BaCa₉Ir₂₀ (P3̄m1, No. 164) by r2SCAN => crystallographic density Dx 13.39 g/cc, E_hull (compound itself excluded from the hull) 33 meV/atom, cohesive energy 5.94 eV atom⁻¹, density of states at the Fermi level 0.70 per eV per atom
Ba₁₁SrLu₂₃AgO₄₈ (Pm, No. 6) by r2SCAN => crystallographic density Dx 8.62 g/cc, E_hull (compound itself excluded from the hull) 58 meV/atom, cohesive energy 6.55 eV atom⁻¹
KScPt₃ (P4mm, No. 99) by r2SCAN+rVV10 => crystallographic density Dx 8.96 g/cc, E_hull (compound itself excluded from the hull) 76 meV/atom, cohesive energy 5.52 eV atom⁻¹, density of states at the Fermi level 0.68 per eV per atom
Pb₂OsO₆ (P4₂/mnm, No. 136) by r2SCAN => crystallographic density Dx 8.55 g/cc, E_hull (compound itself excluded from the hull) 52 meV/atom, cohesive energy 4.51 eV atom⁻¹, density of states at the Fermi level 0.04 per eV per atom
Ir₈Ge₇B (Pm, No. 6) by r2SCAN => crystallographic density Dx 14.01 g/cc, E_hull (compound itself excluded from the hull) 52 meV/atom, cohesive energy 5.92 eV atom⁻¹, density of states at the Fermi level 0.25 per eV per atom
LiCaYMg3N4 (P1) by r2SCAN+rVV10 => crystallographic density Dx 3.52 g/cc, cohesive energy 4.40 eV atom⁻¹
Mg₃HgTe₄ (I4̄2m, No. 121) by r2SCAN+rVV10 => crystallographic density Dx 4.83 g/cc, E_hull (compound itself excluded from the hull) 10 meV/atom, cohesive energy 2.83 eV atom⁻¹
NaLiSr4BiAsTe2 (Pmmn) by r2SCAN+rVV10 => crystallographic density Dx 4.82 g/cc, E_hull (compound itself excluded from the hull) 55 meV/atom, cohesive energy 3.52 eV atom⁻¹